crystal & symmetry & method & calculated G0W0 band gap without excitonic effects [eV] \\
\hline
C$_{15}$H$_{14}$ON$_2$ & No. 2 & G0W0 from r2SCAN, before the exciton & 6.41 \\
MgZn$_2$Te$_3$ & No. 9 & G0W0 from r2SCAN, before the exciton & 3.00 \\
Hf$_3$SiO$_8$ & No. 121 & G0W0 from r2SCAN, before the exciton & 6.92 \\
InGeSe$_3$ & No. 148 & G0W0 from r2SCAN, before the exciton & 1.59 \\